DFT results

According to r2SCAN-D4//ωB97X-D3(BJ), the gas-phase dissociative electron attachment e⁻ + GaMe(NH2) → Ga(NH2) + CH3⁻ (remark: not checked against measurements) has a thermochemical threshold energy at 0 K of 1.24 eV.

According to DFT-PBEsol, the GaN(10-10)-supported Mn_5 cluster (bare support) (without surface reaction) (remark: the same calculation in r2SCAN+rVV10 missed its lab check) has an energy of the heaped or upright form less the flat-lying form of 0.84 eV.

According to ωB97M-V//ωB97X-D3(BJ), the gas-phase dissociation MoCl2(OEt)⁻ → MoCl2⁻ + OEt (remark: not checked against measurements; a structure keeps a stray imaginary mode) has a dissociation energy at 0 K of 3.17 eV.

At the PW6B95-D3(BJ)//ωB97X-D3(BJ) (ωB97X-V for some structures) level, the gas-phase reaction MoCl5 + cyclo[CH2SiH2CH2SiH2] → Mo(CH2SiH2CH2SiH2Cl)Cl4 (second reactant: a molecular model of a carbosilane ring of two Si; surface modeled: a low-k organosilicate) (remark: not checked against measurements) shows an activation enthalpy at 298 K (from separated reactants, doublet path) of 65.3 kJ/mol.